{"compound": "rhombohedral Al2InO6Sc", "space_group": "R3", "method": "DFT (PBE)", "calculated smallest direct gap [eV]": 3.470}
{"compound": "MgZn4Se3Te2", "space_group": "R3m", "method": "SevenNet-l3i5 (machine-learned potential)", "volume [Å³/atom]": 27}
{"compound": "rutile MgF2", "space_group": "P42/mnm", "system": "-3.6% biaxial strain in the (001) plane", "method": "DFT (PBEsol)", "lowest optical phonon at the zone centre (negative if imaginary) [cm⁻¹]": 37.50, "mean electronic relative permittivity": 2.015, "long-wavelength refractive index (mean over directions)": 1.419, "birefringence (extraordinary less ordinary index)": 0.018, "observed": "unstrained MgF2 (P42/mnm): refractive index = 1.38 (at 500 nm), size of the birefringence = 0.012 (single crystal, green light, optically positive); unstrained MgF2 (rutile, P42/mnm): electronic permittivity = 1.91"}
{"compound": "monoclinic ordered AlP0.25As0.5Sb0.25", "space_group": "Cm", "method": "DFT (PBE)", "hole mass (harmonic mean over directions) [m_e]": 0.239, "shear modulus (Hill average) [GPa]": 37.86, "Young's modulus (Hill average) [GPa]": 94.99, "Poisson's ratio (Hill average)": 0.255, "Vickers hardness (empirical estimate) [GPa]": 5.716}